Computed values

compound & symmetry & system & theory & density of states within about 0.4 eV of the Fermi level [states/eV per atom] & mean in-plane stress, positive in tension [GPa] \\
\hline
ScAuAl & P-62c & -0.8% biaxial strain in the (10-10) plane & hybrid DFT (HSE06) & 0.320 & -1.513 \\